Relaxed structures from a DFT study of an O vacancy near the interface of SiO2 on the polar faces of GaN

They can include metastable forms and reference structures, such as a clean host or a free molecule. Learned potentials proposed many of the starting structures, and made any amorphous part.

A reaction's end (Ga79H8N75O72Si33), relaxed in r2SCAN:
267
Lattice="11.4786 0 0 -0.4415 11.4701 0 0.483 -0.349 25.1699" pbc="T T T"
N 2.283 8.853 0.435
N 8.444 7.202 0.505
N 4.584 11.115 0.588
N 9.37 4.181 0.69
N 6.238 4.883 0.738
N 3.214 5.735 0.7
N 0.106 6.477 0.707
N 5.398 8.02 0.671
N 1.001 3.466 0.843
N 10.693 9.562 0.822
N 7.709 10.361 0.835
N 1.867 0.455 0.859
N 10.306 1.189 0.898
N 7.188 1.926 0.886
N 4.1 2.724 0.963
Ga 10.241 7.733 1.243
Ga 4.061 9.353 1.206
Ga 3.706 0.881 1.335
Ga 8.005 5.431 1.26
Ga 1.869 7.061 1.252
Ga 7.186 8.554 1.314
Ga 1.009 10.086 1.326
Ga 6.744 0.115 1.375
Ga 8.967 2.429 1.429
Ga 2.754 3.998 1.425
Ga 11.112 4.736 1.353
Ga 4.989 6.208 1.355
Ga 0.551 1.704 1.504
Ga 5.872 3.185 1.516
Ga 9.442 10.891 1.487
N 8.056 5.489 3.246
N 1.894 7.045 3.232
N 10.245 7.775 3.231
N 4.084 9.317 3.207
N 6.746 0.119 3.336
N 3.672 0.886 3.322
N 11.142 4.718 3.312
N 4.983 6.254 3.295
N 7.184 8.535 3.266
N 1.013 10.068 3.283
N 0.576 1.674 3.422
N 8.948 2.429 3.381
N 5.868 3.183 3.428
N 2.762 3.974 3.359
N 9.411 10.845 3.409
Ga 3.212 5.77 3.928
Ga 0.116 6.522 3.884
Ga 8.502 7.257 3.92
Ga 5.408 8.048 3.906
Ga 2.344 8.813 3.919
Ga 10.733 9.539 3.94
Ga 4.54 11.077 3.949
Ga 1.908 0.375 3.963
Ga 10.282 1.165 4.025
Ga 7.189 1.894 4.007
Ga 4.083 2.674 3.988
Ga 0.997 3.47 3.991
Ga 9.37 4.23 3.953
Ga 6.31 4.991 3.963
Ga 7.63 10.314 3.962
N 1.899 0.376 5.923
N 7.185 1.902 5.946
N 4.09 2.682 5.94
N 1.004 3.452 5.925
N 9.374 4.223 5.904
N 6.304 4.986 5.907
N 3.231 5.759 5.872
N 0.132 6.521 5.852
N 8.51 7.266 5.88
N 5.425 8.043 5.875
N 2.351 8.823 5.88
N 10.745 9.556 5.892
N 7.639 10.316 5.917
N 4.552 11.083 5.913
N 10.29 1.151 5.973
Ga 3.663 0.884 6.546
Ga 2.768 3.989 6.529
Ga 11.15 4.734 6.498
Ga 4.989 6.261 6.546
Ga 1.911 7.032 6.487
Ga 10.276 7.786 6.516
Ga 7.19 8.537 6.548
Ga 6.761 0.114 6.57
Ga 0.594 1.662 6.567
Ga 8.948 2.432 6.552
Ga 5.87 3.202 6.552
Ga 8.054 5.495 6.561
Ga 4.114 9.305 6.558
Ga 1.014 10.069 6.565
Ga 9.413 10.81 6.554
N 11.15 4.726 8.434
N 1.943 7.037 8.415
N 6.778 0.112 8.528
N 3.666 0.89 8.501
N 0.614 1.661 8.544
N 8.944 2.418 8.492
N 5.871 3.199 8.505
N 2.755 4.004 8.467
N 8.039 5.482 8.512
N 5.004 6.249 8.502
N 10.282 7.798 8.463
N 7.204 8.533 8.502
N 4.131 9.307 8.528
N 1.017 10.078 8.546
N 9.431 10.797 8.508
Ga 0.171 6.525 8.985
Ga 10.278 1.133 9.066
Ga 4.072 2.717 9.06
Ga 1.003 3.497 9.107
Ga 9.389 4.215 9.094
Ga 8.53 7.258 9.143
Ga 2.345 8.784 9.133
Ga 4.563 11.113 9.131
Ga 1.938 0.371 9.191
Ga 7.179 1.91 9.155
Ga 6.279 4.968 9.22
Ga 3.236 5.771 9.155
Ga 5.464 8.006 9.17
Ga 10.743 9.537 9.222
Ga 7.673 10.298 9.185
N 4.017 2.751 10.947
N 0.247 6.53 10.853
N 10.298 1.128 10.989
N 9.387 4.203 11.015
N 7.161 1.894 11.123
N 0.95 3.506 11.112
N 3.251 5.775 11.075
N 8.551 7.223 11.077
N 2.377 8.804 11.085
N 7.72 10.289 11.124
N 4.549 11.135 11.121
N 6.236 4.936 11.236
N 5.469 8.018 11.154
N 1.956 0.407 11.283
N 10.78 9.489 11.252
Ga 0.551 1.686 11.441
Ga 4.144 9.317 11.471
Ga 8.968 2.428 11.639
Ga 11.109 4.861 11.582
Ga 10.355 7.594 11.634
Ga 5.76 3.099 11.724
Ga 8.046 5.441 11.727
Ga 6.813 0.079 11.758
Ga 3.78 1.041 11.752
Ga 2.758 4.024 11.761
Ga 1.913 6.998 11.776
Ga 9.469 10.846 11.805
Ga 4.936 6.265 11.943
Ga 7.264 8.51 11.872
Ga 1.083 10.02 11.902
O 10.643 6.029 13.057
O 4.895 2.021 13.219
H 2.689 3.968 13.282
H 1.716 6.927 13.287
O 9.121 2.334 13.412
H 7.292 8.257 13.381
O 10.239 -0.1 13.523
O 8.182 5.325 13.518
O 6.191 11.021 13.461
O 1.397 9.76 13.658
O 4.786 6.394 13.773
Si 9.58 5.621 14.238
Si 9.601 1.135 14.373
H 7.943 9.646 14.729
Si 4.893 2.495 14.803
Si 7.011 10.757 14.828
O 6.057 3.642 14.855
O 3.241 8.191 14.873
Si 2.321 9.526 14.943
O 3.361 10.782 15.014
O 10.069 4.374 15.113
Si 3.951 6.751 15.115
O 8.323 0.605 15.218
O 3.447 3.058 15.234
O 9.546 6.923 15.22
O 10.694 1.786 15.389
O 2.791 5.621 15.366
O 0.949 3.683 15.741
O 5.248 1.309 15.825
Si 2.475 4.144 15.942
O 5.871 10.409 15.934
Si 10.884 3.284 15.975
O 7.375 5.805 16.014
Si 4.485 11.213 16.099
Si 6.767 4.292 16.165
O 1.471 9.49 16.304
O 4.818 6.834 16.53
Si 8.517 6.893 16.458
O 7.869 3.271 16.739
O 8.114 8.424 16.808
O 10.444 9.784 16.863
O 5.59 4.454 17.273
O 10.325 3.299 17.517
O 2.692 4.125 17.523
Si 0.445 9.557 17.522
Si 8.997 9.56 17.56
O 3.93 10.925 17.581
O 8.1 10.887 17.722
Si 5.283 5.952 17.839
O 9.161 6.348 17.844
Si 8.791 3.153 18.075
O 0.507 8.151 18.339
O 0.833 10.787 18.532
O 6.637 6.403 18.664
O 8.527 1.76 18.837
Si 2.775 4.882 18.931
O 4.085 5.848 18.918
Si 7.973 0.254 18.999
Si 4.809 -0.16 19.093
O 6.38 0.186 19.084
O 8.338 4.307 19.137
Si 8.159 5.919 19.059
O 9.406 9.154 19.076
O 1.471 5.8 19.2
O 4.035 1.216 19.438
Si 0.988 7.284 19.619
O 2.898 3.686 19.992
Si 1.149 -0.132 20.063
O 3.999 10.044 20.054
O 1.613 1.409 20.275
O 2.257 8.031 20.282
Si 3.08 2.134 20.366
O 8.616 6.612 20.439
Si 9.415 10.092 20.407
O 8.1 11.027 20.36
O 10.652 11.126 20.516
O 11.238 7.103 20.679
Si 2.833 9.376 20.969
O 1.637 10.463 21.052
Si 9.771 7.348 21.306
O 9.492 8.935 21.52
O 3.832 2.231 21.793
O 5.348 0.074 22.3
O 3.221 8.963 22.498
Si 4.794 1.478 22.831
O 9.647 6.73 22.825
O 5.725 8.959 23.377
O 4.925 4.493 23.476
O 11.057 4.571 23.527
O 2.322 5.034 23.545
O 1.108 7.631 23.502
O 6.008 2.24 23.602
O 9.77 2.214 23.606
O 8.354 4.399 23.621
O 6.962 6.558 23.644
O 1.123 1.189 23.728
Ga 5.587 10.701 23.744
O 7.777 -0.254 23.785
O 4.259 6.918 23.79
O 8.309 8.629 23.832
Si 2.259 8.697 23.794
O 9.902 10.648 23.816
Ga 0.753 5.881 23.914
Si 8.516 7.043 23.937
O 1.574 10.181 23.889
O 3.709 0.951 23.987
Si 9.783 3.754 24.034
Ga 6.594 4.007 23.961
Ga 10.854 0.887 24.094
Si 3.771 5.384 24.071
Si 5.724 7.562 24.068
Si 8.435 10.166 24.234
Si 2.288 0.253 24.271
H 7.643 1.545 25.03
H 1.491 3.056 24.99
H 11.129 9.338 24.976
H 4.681 2.403 25.119

A reaction's end (Ga79H8N75O72Si33), relaxed in HSE06:
267
Lattice="11.4786 0 0 -0.4415 11.4701 0 0.483 -0.349 25.1699" pbc="T T T"
N 2.308 8.9 0.446
N 8.463 7.26 0.524
N 4.599 11.167 0.621
N 9.383 4.239 0.716
N 3.224 5.787 0.734
N 0.119 6.535 0.736
N 5.416 8.063 0.707
N 6.249 4.934 0.751
N 10.718 9.621 0.837
N 1.901 0.517 0.85
N 10.316 1.242 0.919
N 7.2 1.98 0.907
N 1.013 3.527 0.862
N 7.726 10.401 0.855
N 4.113 2.777 0.97
Ga 4.077 9.401 1.23
Ga 8.013 5.488 1.275
Ga 1.882 7.117 1.278
Ga 10.259 7.794 1.268
Ga 7.202 8.598 1.34
Ga 1.037 10.145 1.324
Ga 6.766 0.167 1.394
Ga 3.727 0.939 1.363
Ga 8.98 2.489 1.446
Ga 11.123 4.796 1.378
Ga 5 6.254 1.385
Ga 0.569 1.76 1.499
Ga 5.882 3.242 1.531
Ga 2.767 4.051 1.45
Ga 9.46 10.943 1.503
N 4.094 9.378 3.229
N 3.686 0.954 3.337
N 11.148 4.79 3.333
N 8.06 5.562 3.266
N 4.988 6.318 3.325
N 1.899 7.109 3.259
N 10.253 7.839 3.256
N 7.192 8.597 3.29
N 1.027 10.131 3.287
N 6.756 0.183 3.352
N 0.588 1.744 3.42
N 8.954 2.505 3.396
N 5.872 3.257 3.443
N 2.77 4.043 3.381
N 9.421 10.907 3.425
Ga 0.122 6.589 3.916
Ga 5.416 8.111 3.932
Ga 2.352 8.875 3.939
Ga 1.917 0.442 3.96
Ga 10.292 1.236 4.02
Ga 7.193 1.964 4.012
Ga 4.089 2.745 4.006
Ga 1.001 3.54 4.003
Ga 9.376 4.309 3.973
Ga 6.319 5.063 3.991
Ga 3.217 5.838 3.962
Ga 8.51 7.325 3.95
Ga 10.745 9.603 3.956
Ga 7.637 10.377 3.976
Ga 4.548 11.14 3.965
N 1.903 0.452 5.908
N 7.178 1.985 5.946
N 0.999 3.537 5.934
N 9.374 4.322 5.925
N 6.31 5.077 5.939
N 3.229 5.84 5.909
N 0.126 6.595 5.889
N 8.51 7.348 5.914
N 5.431 8.116 5.904
N 2.357 8.886 5.901
N 10.75 9.623 5.911
N 7.635 10.389 5.928
N 4.55 11.153 5.928
N 10.29 1.237 5.962
N 4.087 2.765 5.952
Ga 3.659 0.964 6.546
Ga 8.943 2.526 6.531
Ga 11.152 4.81 6.545
Ga 1.897 7.103 6.532
Ga 9.412 10.896 6.533
Ga 6.761 0.198 6.569
Ga 0.601 1.74 6.553
Ga 5.867 3.29 6.558
Ga 2.758 4.066 6.551
Ga 8.057 5.585 6.61
Ga 4.987 6.343 6.588
Ga 10.272 7.856 6.559
Ga 7.19 8.616 6.579
Ga 4.118 9.373 6.579
Ga 1.029 10.152 6.556
N 6.771 0.213 8.524
N 3.656 0.98 8.493
N 0.617 1.736 8.505
N 8.927 2.536 8.454
N 5.861 3.31 8.503
N 2.735 4.085 8.485
N 11.15 4.801 8.49
N 1.903 7.108 8.47
N 10.258 7.876 8.525
N 7.195 8.632 8.544
N 1.042 10.171 8.521
N 9.426 10.903 8.476
N 8.04 5.597 8.579
N 4.993 6.349 8.555
N 4.132 9.377 8.554
Ga 10.274 1.262 8.995
Ga 4.066 2.806 9.05
Ga 7.177 2.026 9.125
Ga 9.381 4.296 9.137
Ga 0.139 6.592 9.08
Ga 2.335 8.865 9.143
Ga 10.762 9.659 9.14
Ga 4.55 11.202 9.108
Ga 1.926 0.469 9.203
Ga 0.994 3.531 9.158
Ga 3.216 5.843 9.186
Ga 8.491 7.375 9.238
Ga 5.471 8.1 9.242
Ga 7.676 10.41 9.173
Ga 6.275 5.063 9.257
N 10.253 1.298 10.874
N 4.015 2.842 10.93
N 0.138 6.609 10.989
N 7.138 2.042 11.076
N 0.938 3.491 11.139
N 9.364 4.274 11.057
N 3.211 5.842 11.108
N 2.366 8.869 11.089
N 10.818 9.657 11.132
N 7.749 10.456 11.114
N 4.535 11.222 11.077
N 1.959 0.482 11.273
N 6.239 5.045 11.277
N 8.488 7.398 11.257
N 5.488 8.134 11.27
Ga 10.314 7.856 11.54
Ga 4.124 9.416 11.459
Ga 0.474 1.662 11.629
Ga 9.539 11.022 11.615
Ga 6.798 0.244 11.654
Ga 3.772 1.13 11.719
Ga 8.931 2.493 11.681
Ga 5.734 3.202 11.712
Ga 11.123 4.842 11.658
Ga 2.724 4.062 11.772
Ga 8.061 5.533 11.79
Ga 1.876 7.071 11.817
Ga 1.107 10.126 11.899
Ga 4.905 6.342 11.967
Ga 7.238 8.773 12.126
O 10.977 0.304 13.136
O 4.86 2.058 13.176
H 2.734 3.937 13.296
H 1.708 6.984 13.327
O 6.599 -0.1 13.394
O 8.968 1.944 13.421
O 11.026 5.362 13.384
O 8.355 5.247 13.538
H 10.806 8.504 13.513
O 1.404 9.691 13.644
H 10.327 7.951 13.731
O 4.765 6.375 13.801
Si 9.832 0.84 14.209
Si 7.024 10.298 14.212
Si 9.748 5.285 14.332
O 8.491 10.976 14.57
Si 4.927 2.347 14.797
O 6.065 3.516 14.918
Si 2.324 9.408 14.93
O 3.516 10.521 14.897
O 3.075 7.98 14.993
Si 3.881 6.584 15.139
O 3.464 2.821 15.305
O 9.89 4.015 15.297
O 2.779 5.379 15.298
O 9.715 6.62 15.295
O 10.562 1.482 15.5
O 6.079 10.103 15.541
O 5.378 1.079 15.681
O 0.905 3.382 15.729
Si 2.432 3.92 15.908
Si 4.723 10.955 15.893
O 7.417 5.66 16.047
Si 10.844 2.986 16.063
Si 6.788 4.154 16.225
O 1.467 9.541 16.278
Si 8.585 6.745 16.44
O 4.765 6.657 16.54
O 8.22 8.329 16.612
O 7.845 3.1 16.827
O 10.444 9.773 16.845
O 5.608 4.323 17.324
O 4.255 10.676 17.417
O 2.613 4.023 17.485
Si 0.443 9.526 17.496
Si 8.972 9.498 17.471
O 10.342 3.04 17.62
O 8.018 10.797 17.675
Si 5.259 5.815 17.861
O 9.132 6.304 17.894
Si 8.789 3.011 18.147
O 0.513 8.11 18.302
O 0.85 10.742 18.499
O 6.604 6.291 18.69
O 8.504 1.637 18.922
Si 2.718 4.769 18.89
O 4.047 5.705 18.919
Si 7.932 0.137 19.003
O 9.342 9.059 18.99
Si 4.368 11.183 18.956
O 6.347 0.133 19.147
O 1.43 5.714 19.143
Si 8.133 5.825 19.083
O 3.929 1.058 19.194
O 8.359 4.218 19.154
Si 0.97 7.202 19.572
O 2.83 3.547 19.917
Si 1.128 -0.234 20.039
O 3.922 9.969 19.954
Si 3.102 1.997 20.24
O 2.256 7.908 20.244
O 1.635 1.277 20.308
Si 9.393 9.983 20.329
O 8.059 10.876 20.336
O 10.611 11.04 20.417
O 8.592 6.507 20.468
O 11.219 7.017 20.632
Si 2.804 9.273 20.913
O 1.558 10.296 21.012
Si 9.765 7.266 21.289
O 9.503 8.853 21.454
O 3.986 2.132 21.582
O 5.343 0.037 22.361
O 3.222 8.894 22.441
Si 4.84 1.493 22.778
O 9.648 6.733 22.838
O 5.731 8.993 23.432
O 6.049 2.279 23.523
O 4.919 4.508 23.525
O 1.107 7.699 23.549
O 9.793 2.271 23.636
O 11.073 4.626 23.566
O 2.335 5.098 23.578
O 1.125 1.218 23.748
O 8.365 4.438 23.652
O 6.982 6.604 23.677
O 7.798 -0.213 23.826
O 4.289 6.948 23.826
Si 2.298 8.732 23.784
O 8.342 8.674 23.828
Ga 5.614 10.732 23.803
O 9.919 10.69 23.841
O 3.699 1.116 23.936
Ga 0.767 5.941 23.946
O 1.71 10.253 23.862
Ga 6.604 4.032 23.962
Si 8.535 7.089 23.954
Ga 10.861 0.93 24.113
Si 9.798 3.808 24.062
Si 3.784 5.426 24.11
Si 5.746 7.596 24.11
Si 2.334 0.33 24.262
Si 8.456 10.203 24.257
H 1.506 3.131 25.01
H 11.141 9.389 24.992
H 7.66 1.595 25.053
H 4.658 2.443 25.124

A reaction's end (Ga79H8N75O72Si33), relaxed in HSE06:
267
Lattice="11.4786 0 0 -0.4415 11.4701 0 0.483 -0.349 25.1699" pbc="T T T"
N 2.287 8.876 0.45
N 8.448 7.231 0.51
N 4.586 11.14 0.599
N 9.373 4.208 0.702
N 6.239 4.908 0.746
N 3.216 5.76 0.712
N 0.109 6.5 0.722
N 5.402 8.044 0.685
N 10.698 9.588 0.833
N 7.711 10.38 0.845
N 1.875 0.48 0.872
N 10.306 1.214 0.909
N 7.189 1.951 0.895
N 1.004 3.493 0.854
N 4.102 2.749 0.969
Ga 10.245 7.76 1.249
Ga 4.064 9.379 1.213
Ga 3.712 0.908 1.343
Ga 8.005 5.458 1.26
Ga 1.872 7.085 1.26
Ga 7.189 8.575 1.32
Ga 1.014 10.112 1.333
Ga 6.747 0.14 1.377
Ga 8.967 2.456 1.433
Ga 2.757 4.023 1.433
Ga 11.114 4.761 1.363
Ga 4.99 6.232 1.362
Ga 0.553 1.731 1.504
Ga 5.874 3.211 1.52
Ga 9.445 10.916 1.49
N 1.895 7.073 3.239
N 10.247 7.803 3.238
N 4.086 9.345 3.213
N 6.748 0.148 3.337
N 3.677 0.916 3.327
N 11.143 4.748 3.32
N 8.057 5.52 3.25
N 4.982 6.282 3.301
N 7.186 8.562 3.272
N 1.016 10.095 3.29
N 0.579 1.705 3.422
N 8.948 2.461 3.383
N 5.87 3.214 3.431
N 2.765 4.004 3.367
N 9.413 10.873 3.413
Ga 3.213 5.801 3.935
Ga 0.118 6.552 3.888
Ga 8.505 7.287 3.924
Ga 5.409 8.075 3.908
Ga 2.346 8.838 3.922
Ga 10.734 9.567 3.942
Ga 4.542 11.105 3.949
Ga 1.911 0.406 3.957
Ga 10.284 1.197 4.017
Ga 7.19 1.924 4.006
Ga 4.087 2.704 3.99
Ga 0.999 3.5 3.993
Ga 9.371 4.261 3.954
Ga 6.311 5.021 3.964
Ga 7.63 10.342 3.958
N 1.903 0.411 5.912
N 7.185 1.935 5.943
N 4.095 2.716 5.939
N 1.005 3.487 5.927
N 9.376 4.258 5.904
N 6.304 5.02 5.908
N 3.229 5.795 5.879
N 0.131 6.555 5.856
N 8.513 7.3 5.886
N 5.423 8.072 5.877
N 2.353 8.847 5.883
N 10.745 9.587 5.895
N 7.635 10.348 5.91
N 4.552 11.113 5.913
N 10.291 1.188 5.962
Ga 3.666 0.919 6.537
Ga 8.947 2.467 6.544
Ga 2.772 4.021 6.524
Ga 11.151 4.77 6.499
Ga 4.989 6.291 6.549
Ga 1.904 7.06 6.501
Ga 10.28 7.817 6.522
Ga 7.186 8.571 6.539
Ga 1.023 10.106 6.545
Ga 9.407 10.85 6.53
Ga 6.76 0.15 6.564
Ga 0.595 1.693 6.554
Ga 5.875 3.236 6.553
Ga 8.053 5.526 6.557
Ga 4.114 9.335 6.556
N 11.153 4.766 8.434
N 1.923 7.064 8.437
N 6.776 0.152 8.522
N 3.671 0.928 8.49
N 0.615 1.69 8.526
N 8.943 2.457 8.48
N 5.88 3.237 8.507
N 2.763 4.039 8.456
N 8.039 5.515 8.507
N 5.002 6.28 8.507
N 10.283 7.837 8.483
N 7.193 8.571 8.493
N 4.126 9.339 8.527
N 1.033 10.121 8.517
N 9.417 10.848 8.479
Ga 10.276 1.178 9.047
Ga 4.08 2.754 9.05
Ga 0.161 6.545 9.028
Ga 1.009 3.526 9.085
Ga 9.393 4.248 9.09
Ga 8.506 7.291 9.114
Ga 2.338 8.818 9.128
Ga 10.752 9.621 9.149
Ga 4.562 11.149 9.121
Ga 1.947 0.411 9.174
Ga 7.185 1.947 9.157
Ga 6.284 5.004 9.23
Ga 3.232 5.801 9.158
Ga 5.456 8.038 9.169
Ga 7.667 10.336 9.168
N 4.034 2.79 10.934
N 0.178 6.561 10.935
N 10.302 1.173 10.966
N 9.392 4.229 10.996
N 7.17 1.926 11.131
N 0.967 3.523 11.055
N 3.231 5.812 11.077
N 8.534 7.271 11.065
N 2.364 8.835 11.074
N 7.716 10.325 11.103
N 4.544 11.168 11.105
N 5.453 8.05 11.152
N 10.794 9.604 11.167
N 1.967 0.446 11.267
N 6.254 4.98 11.252
Ga 0.561 1.721 11.403
Ga 10.317 7.778 11.4
Ga 4.131 9.353 11.45
Ga 8.979 2.466 11.645
Ga 11.121 4.822 11.641
Ga 6.805 0.109 11.748
Ga 3.787 1.085 11.737
Ga 5.767 3.137 11.722
Ga 2.75 4.048 11.74
Ga 8.084 5.471 11.739
Ga 1.891 7.033 11.802
Ga 9.457 10.907 11.767
Ga 4.922 6.293 11.948
Ga 7.238 8.559 11.868
Ga 1.093 10.069 11.889
O 4.883 2.047 13.207
H 2.675 3.958 13.261
O 11.015 5.428 13.339
H 1.728 6.988 13.314
O 9.245 2.331 13.402
H 7.29 8.28 13.374
O 6.182 10.998 13.432
O 10.232 -0.136 13.503
O 8.364 5.314 13.494
O 1.386 9.748 13.639
O 4.749 6.383 13.776
Si 9.744 5.395 14.31
Si 9.634 1.105 14.369
H 7.909 9.638 14.746
Si 4.86 2.503 14.799
Si 6.99 10.762 14.81
O 6.063 3.605 14.88
O 3.215 8.169 14.893
Si 2.296 9.502 14.933
O 3.338 10.754 14.997
Si 3.915 6.723 15.123
O 8.308 0.613 15.162
O 3.406 3.07 15.198
O 9.691 6.754 15.237
O 10.721 1.676 15.434
O 9.884 4.2 15.373
O 2.74 5.605 15.363
O 5.172 1.304 15.813
O 0.893 3.646 15.822
Si 2.426 4.128 15.941
O 5.847 10.438 15.916
O 7.421 5.727 16.009
Si 10.857 3.153 16.093
Si 4.445 11.206 16.086
Si 6.785 4.233 16.198
O 1.444 9.473 16.288
Si 8.607 6.78 16.43
O 4.796 6.785 16.529
O 8.203 8.326 16.737
O 7.821 3.179 16.827
O 10.442 9.781 16.874
O 5.59 4.423 17.277
O 2.715 4.105 17.509
Si 0.441 9.544 17.52
Si 8.995 9.492 17.536
O 10.311 3.095 17.639
O 3.891 10.902 17.564
O 8.062 10.798 17.715
Si 5.282 5.915 17.838
O 9.173 6.261 17.859
Si 8.755 3.052 18.148
O 0.514 8.145 18.349
O 0.84 10.776 18.517
O 6.641 6.355 18.66
O 8.451 1.668 18.905
Si 2.774 4.852 18.918
O 4.09 5.807 18.927
Si 7.928 0.152 19.003
Si 4.763 -0.201 19.079
O 6.339 0.081 19.084
Si 8.156 5.855 19.062
O 9.387 9.083 19.054
O 8.329 4.244 19.181
O 1.468 5.772 19.164
O 4.022 1.191 19.427
Si 0.98 7.244 19.61
O 2.858 3.648 19.974
O 3.927 10.022 20.048
Si 1.12 -0.17 20.05
O 1.614 1.354 20.301
O 2.247 7.967 20.3
Si 3.069 2.104 20.358
O 8.61 6.562 20.438
Si 9.4 10.031 20.374
O 8.057 10.917 20.355
O 10.609 11.101 20.454
O 11.23 7.042 20.666
Si 2.784 9.333 20.968
O 1.555 10.379 21.043
Si 9.767 7.304 21.292
O 9.516 8.893 21.498
O 3.838 2.229 21.773
O 5.349 0.094 22.322
O 3.199 8.954 22.497
Si 4.793 1.501 22.832
O 9.632 6.728 22.827
O 5.719 8.982 23.401
O 4.93 4.532 23.485
O 11.059 4.597 23.548
O 1.099 7.658 23.541
O 9.78 2.244 23.623
O 5.995 2.273 23.6
O 8.355 4.418 23.642
O 2.33 5.065 23.56
O 6.962 6.586 23.66
O 7.78 -0.233 23.812
O 1.124 1.206 23.756
O 4.261 6.948 23.814
Si 2.259 8.714 23.81
O 8.314 8.653 23.831
Ga 5.592 10.725 23.756
O 9.901 10.671 23.837
Ga 0.759 5.902 23.93
Si 8.516 7.068 23.94
O 1.6 10.207 23.904
O 3.707 0.988 23.993
Si 9.785 3.782 24.048
Ga 6.593 4.031 23.964
Ga 10.854 0.909 24.103
Si 3.776 5.414 24.084
Si 5.727 7.586 24.085
Si 8.437 10.185 24.248
Si 2.297 0.279 24.287
H 7.645 1.569 25.041
H 1.494 3.084 25.003
H 11.133 9.364 24.988
H 4.68 2.422 25.126
